{"formula": "Ni5GeSi", "sg": "P4/mmm, tetragonal", "case": "In_Ge defect, on 1 of 4 sublattice sites", "xc": "optB88-vdW", "remark": "doubtful: it includes the strain energy of another functional's geometry", "substitution energy E_sub [eV]": 0.54}
{"formula": "ThRhSb", "sg": "F-43m", "case": "Te substituting for Sb, 1 in 8", "xc": "HSE06", "remark": "doubtful: it includes the strain energy of another functional's geometry", "substitution energy E_sub [eV]": 0.58}
{"formula": "VW2B2", "sg": "P4/mbm, tetragonal", "case": "C_B defect, on 1 of 12 sublattice sites", "xc": "MACE-MPA-0 (machine-learned potential)", "substitution energy E_sub [eV]": 1.68}
{"formula": "TiSn3S4Te4", "sg": "C2, monoclinic", "case": "Nb_Sn defect (next to 2 S and 4 Te), on 1 of 6 sublattice sites", "xc": "HSE06", "substitution energy E_sub [eV]": -1.71}
{"formula": "NiAu3", "sg": "P4/mmm, tetragonal", "case": "Ag_Au defect (next to 12 Au), on 1 of 24 sublattice sites", "xc": "OFR2", "remark": "doubtful: it includes the strain energy of another functional's geometry", "substitution energy E_sub [eV]": -0.18}
{"formula": "rhombohedral BiAlO3", "sg": "R3c", "case": "Cr substituting for Al, 1 in 8", "xc": "r²SCAN+rVV10", "remark": "doubtful: it includes the strain energy of another functional's geometry", "substitution energy E_sub [eV]": 2.26}
{"formula": "SnSiTe3", "sg": "P-1, triclinic", "case": "Sb_Te defect (site 2 of 3), on 1 of 18 sublattice sites", "xc": "vdW-DF3-opt1", "remark": "doubtful: it includes the strain energy of another functional's geometry", "substitution energy E_sub [eV]": 0.94}
{"formula": "TiPdNi4", "sg": "F-43m, cubic", "case": "Fe_Pd defect, on 1 of 4 sublattice sites", "xc": "AM05", "remark": "doubtful: it includes the strain energy of another functional's geometry", "substitution energy E_sub [eV]": 0.88}
{"formula": "NbIr3", "sg": "Pm-3m", "case": "Ti substituting for Ir, 1 in 24", "xc": "r²SCAN+SOC", "remark": "doubtful: it includes the strain energy of another functional's geometry", "substitution energy E_sub [eV]": 0.10}
{"formula": "3R-CuAlO2", "case": "Ni_Al defect, on 1 of 7 sublattice sites", "xc": "r2SCAN", "substitution energy E_sub [eV]": 5.28}
{"formula": "SrRh6GeAs3", "sg": "P-6m2, hexagonal", "case": "Sn_As defect, on 1 of 9 sublattice sites", "xc": "optB88-vdW", "remark": "doubtful: it includes the strain energy of another functional's geometry", "substitution energy E_sub [eV]": 0.35}
{"formula": "BaLaRu2Ge2", "sg": "P4mm, tetragonal", "case": "Pt_Ru defect, on 1 of 8 sublattice sites", "xc": "HSE06", "substitution energy E_sub [eV]": -0.71}
{"formula": "TiW2Mn", "sg": "F-43m, cubic", "case": "Fe_Mn defect, on 1 of 8 sublattice sites", "xc": "HSE06", "remark": "doubtful: it includes the strain energy of another functional's geometry", "substitution energy E_sub [eV]": -0.57}
{"formula": "Cu3Au-type Ni3In", "case": "Cd_In defect, on 1 of 8 sublattice sites", "xc": "r2SCAN", "remark": "doubtful", "substitution energy E_sub [eV]": 0.85}
{"formula": "LaRu2Ga2B", "sg": "P4/mmm", "case": "Sn substituting for Ga, 1 in 8", "xc": "r²SCAN+SOC", "remark": "doubtful: it includes the strain energy of another functional's geometry", "substitution energy E_sub [eV]": 0.50}
{"formula": "Ba2Pt4Ga3Sb", "sg": "C222, orthorhombic", "case": "Sr_Ba defect, on 1 of 6 sublattice sites", "xc": "PBEsol", "substitution energy E_sub [eV]": -0.07}
{"formula": "Sc3InS6", "sg": "R3, rhombohedral", "case": "Se_S defect (site 2 of 2), on 1 of 24 sublattice sites", "xc": "PBEsol", "substitution energy E_sub [eV]": 0.43}
{"formula": "Ti3NTe", "sg": "Cmcm, orthorhombic", "case": "Zr_Ti defect (site 2 of 2), on 1 of 18 sublattice sites", "xc": "r2SCAN", "substitution energy E_sub [eV]": 0.03}
{"formula": "Cd3Zn2Se2Te3", "sg": "Cm, monoclinic", "case": "Hg_Cd defect (next to 4 Se), on 1 of 9 sublattice sites", "xc": "PBEsol", "substitution energy E_sub [eV]": 0.74}
{"formula": "Mn14FeCo", "sg": "P4/mmm", "case": "Cr substituting for Mn (site 1 of 5), 1 in 28", "xc": "r2SCAN", "remark": "doubtful: it relaxed to a cell whose proportions differ from the given one's by over 8%", "substitution energy E_sub [eV]": 0.70}
{"formula": "MoPt2Si3", "sg": "Pmc21", "case": "Ag substituting for Pt (10-fold site), 1 in 8", "xc": "r2SCAN", "substitution energy E_sub [eV]": 2.30}
{"formula": "Zr4Ti3N7", "sg": "P-1, triclinic", "case": "Bi_Ti defect (site 2 of 2), on 1 of 6 sublattice sites", "xc": "HSE06", "substitution energy E_sub [eV]": 8.28}
{"formula": "ramsdellite-type TiO2", "case": "Li_Ti defect, on 1 of 8 sublattice sites", "xc": "optB88-vdW", "remark": "doubtful: it includes the strain energy of another functional's geometry", "substitution energy E_sub [eV]": 9.51}
{"formula": "ST12 Ge", "case": "Bi_Ge defect (site 1 of 2), on 1 of 48 sublattice sites", "xc": "vdW-DF", "remark": "doubtful: it includes the strain energy of another functional's geometry", "substitution energy E_sub [eV]": 0.75}